Calculated properties

formula, space group, observed, functional, remark, result
cesium potassium selenide Cs3KSe6, "Cm, no. 8", -, DFT-PBE, doubtful, mean high-frequency relative permittivity 5.140; orientationally averaged refractive index in the long-wavelength limit 2.267
HfGeSi4N8, "Pm, no. 6", -, DFT-PBEsol, -, mean high-frequency relative permittivity 5.018
Na4MgCdCl8, P2/m, -, DFT-PBEsol, -, mean high-frequency relative permittivity 2.879; orientationally averaged refractive index in the long-wavelength limit 1.697
Li4PbSe2I2, "P4/mmm, no. 123", -, DFT-PBE, doubtful, mean high-frequency relative permittivity 5.676; orientationally averaged refractive index in the long-wavelength limit 2.382
sodium lithium niobium oxide NaLiNb2O6, "R3, no. 146", -, DFT-PBE, -, mean high-frequency relative permittivity 5.285; orientationally averaged refractive index in the long-wavelength limit 2.299; refractive index difference ne − no -0.059
CsRbSr2Cl6, Amm2, -, DFT-PBE, -, mean high-frequency relative permittivity 2.559; orientationally averaged refractive index in the long-wavelength limit 1.600
rock-salt KI, -, "electronic permittivity = 2.69 (NaCl structure, square of refractive index), refractive index = 1.6664 (cubic, at 589 nm)", DFT-PBEsol, -, mean high-frequency relative permittivity 2.949; orientationally averaged refractive index in the long-wavelength limit 1.717; refractive index difference ne − no 0.000
GeSiO4, "P21/c, no. 14", -, DFT-PBEsol, -, mean high-frequency relative permittivity 3.882; orientationally averaged refractive index in the long-wavelength limit 1.970